cubic Rh (Fm-3m) (under equibiaxial tensile strain in the (100) plane, relaxed along the normal) was studied in r2SCAN meta-GGA (remark: run without spin, though a magnetic state lies lower at the highest stress; past the first instability in r2SCAN), where its Rh–Rh bond length (most elongated bond, biaxial strain ε = 8%) equals 2.902 angstrom, its Rh–Rh bond length (most elongated bond, biaxial strain ε = 9.3%) equals 2.936 angstrom, its Rh–Rh bond length (most elongated bond, biaxial strain ε = 10%) equals 2.956 angstrom, its Rh–Rh bond length (most elongated bond, biaxial strain ε = 10.5%) equals 2.969 angstrom, its Rh–Rh bond length (most elongated bond, biaxial strain ε = 11%) equals 2.983 angstrom and its Rh–Rh bond length (most elongated bond, biaxial strain ε = 12%) equals 3.010 angstrom.